Computed values

[rev-vdW-DF2] MgGeO2 (P4mm, #99): electron effective mass = 0.72 m_e